DFT results

We ran PBEsol on orthorhombic Ag2 Au1 In3 (Fmm2, No. 42) (remark: doubtful) and found that its DOS within ~0.2 eV of E_F is 0.305 states/eV per atom. When orthorhombic Ba4 O15 Sr1 Zr5 (Cmmm, No. 65) (under biaxial strain of +0.75% in the (001) plane) is calculated with PBE, the calculated direct gap E_g,dir is 3.301 eV. We ran PBE on orthorhombic Ge3 Si1 Ta2 (Amm2, No. 38) and found that its formation enthalpy is -0.2 eV per atom. We ran HSE06@PBE on monoclinic Al1 Ga2 In1 P4 (Cm, No. 8) (under biaxial strain of +2% in the (010) plane) and found that its calculated energy band gap is 1.8 eV. When monoclinic Ge1 O4 Si1 (C2, No. 5) (under 3 GPa) is calculated with r²SCAN+D3(BJ), the average electron effective mass is 0.55 m_0. When trigonal Al1 As6 Ga3 In2 (P31m, No. 157) (shear strain of +4.5% between the [11-20] and [0001] directions) is calculated with HSE06 (remark: doubtful: the step to a band edge, which was taken from another method's bands, may not hold here), the calculated direct gap E_g,dir is 0.816 eV. We ran EAM (force field) on hexagonal close-packed Re (+1.5% biaxial (0001) strain at constant perpendicular cell length) (remark: without LO-TO splitting) and found that its top zone-centre optical mode is 244 cm^-1. When MnTe (P63/mmc) (+1.5% biaxial strain in the (11-20) plane) is calculated with LDA (remark: doubtful), the DOS within ~0.2 eV of E_F is 0.195 states/eV per atom.